solid In2(CH2SiMe3)4(OiPr)2 (CH2SiMe3 has SMILES C[Si](C)(C)[CH2-]), molecular solid, space group: P1̄, formula units per primitive cell: 2 / rev-vdW-DF2 / volumetric mass density 1.341 g cm⁻³
freestanding GaN thin film with (110) surfaces and 12 cation layers derived from the Fm-3m rocksalt structure, no adsorbates / r2SCAN+rVV10 (remark: not checked against measurements; it may have no barrier to the lower form; only metastable) / ⟨M–N⟩ bond length of 3-coordinated surface N atoms 1.86 angstrom / average Bader charge of 3-fold coordinated surface N -1.48 e
CuAu-I AlGaAs₂, Ta atom occupying an Al lattice site, chemically ordered alloy, elemental reservoirs (Δμi = 0 for all species) / r2SCAN with HSE06 band edges (remark: not checked against measurements) / defect formation energy at mid-gap 2.66 eV / stable charge state q at midgap EF 0.00 e
vitreous Y₂Si₂O₇, reaction Y-O + H2O → Y-OH + H-O of one molecule with one Y-O bond, for a single typical 2.31 Å bond, target Y 7-fold coordinated by O, leaving O attached to 1 Si and 2 Y at 87° and 127° to the bond / transition-state theory on r2SCAN+rVV10 (remark: not checked against measurements; a learned potential made the glass; other bonds change too; may be several orders of magnitude too high; the search is unsure in glasses with a metal; the highest of 2 saddles; the H passes by way of another atom; rough, as the saddle's unstable mode wasn't resolved; the attacked bond doesn't fully break; no tunnelling or back reaction) / decadic logarithm of the rate in s⁻¹, normalised per bond, with the dissolved molecules in equilibrium with 1 bar of gas at 25 °C -5.6
amorphous-phase InGaZnO₄, O atom (bonded to 1 In, 1 Ga and 1 Zn; 2.63 Å from the defect) at interstitial H (charge -1; as H on metal; nearest metals Ga at 1.8 Å, In at 2.0 Å, Zn at 2.3 Å, Ga at 2.9 Å and In at 3.2 Å) / LAK on r2SCAN geometries (remark: such values missed their lab check; a learned potential made the glass; usually not the lowest form at this charge; includes a lasting rearrangement of the glass) / C_Q(¹⁷O) 4.98 MHz
NH on P's site in free-standing monolayer phosphorene / r2SCAN+rVV10 / most stable charge state for EF at midgap 0.00 e
N2 adsorbed on Al-terminated Al3Ti(110) / detailed balance with unit sticking on rev-vdW-DF2 (remark: this method missed its lab check on binding energies) / log10 of the desorption rate constant in s⁻¹ at 200 °C 9.2 / log10 of the desorption rate constant in s⁻¹ at 300 °C 10.5 / log10 of the desorption rate constant in s⁻¹ at 400 °C 11.4
gaseous BMe3(OH2), name: aquatrimethylboron / binary-encounter-Bethe (BEB) theory on Hartree-Fock orbitals with an ωB97M-V threshold (remark: not checked against measurements) / Maxwellian EII rate coefficient at kT_e = 2 eV 2.8e-16 m³/s / Maxwellian EII rate coefficient at kT_e = 3 eV 2.4e-15 m³/s / Maxwellian EII rate coefficient at kT_e = 5 eV 1.7e-14 m³/s / Maxwellian EII rate coefficient at kT_e = 10 eV 9.1e-14 m³/s
bare Cu(111), reaction [C4H9S]* + Hf(OiPr)4 → OiPr* + [C4H9S]Hf(OiPr)3* (Hf(OiPr)4 = tetraisopropoxohafnium) at a full inhibitor layer of butanethiol (bound by BuSH → C4H9S* + ½ H2; 6.1 per nm²), 1.48 nm² cell, gas at 10 Pa / transition-state theory on r2SCAN+rVV10 (remark: not checked against measurements; a higher saddle may lie on the way; a product has no bond to the surface, and might desorb; a surface atom is drawn up, over an unknown barrier; an inhibitor lifts off the surface, over an unknown barrier; an unconfirmed saddle; the product can fall back, so it assumes a further step that takes 1 s; the separated products may be too high; with estimated vibrations) / lg(r_net / s⁻¹) per site, competing pathways excluded, T = 150 °C -46.6 / lg(r_net / s⁻¹) per site, competing pathways excluded, T = 250 °C -41.0 / lg(r_net / s⁻¹) per site, competing pathways excluded, T = 350 °C -37.2
isolated neutral Na–Zr atom pair, collision treated classically, repulsive wall only, lowest state found, as a function of relative translational energy / scalar-relativistic r2SCAN (remark: not checked against measurements) / momentum-transfer cross section at 100 eV 3.46 Å² / momentum-transfer cross section at 300 eV 1.90 Å² / momentum-transfer cross section at 1000 eV 0.946 Å² / momentum-transfer cross section at 3000 eV 0.435 Å²
bulk cubic P-43m HfO2 / one-shot HSE06 on r2SCAN+rVV10 orbitals and geometries (remark: not checked against measurements) / ΔE vs. bulk monoclinic (P21/c) 184.8 meV per cation
Si₂I₆ as a crystalline solid, molecular crystal, SG R3̄, 1 f.u./primitive cell / rev-vdW-DF2 (remark: this method missed its lab check on differences between like compounds) / zero-point energy contribution to the sublimation enthalpy -1.1 kJ mol⁻¹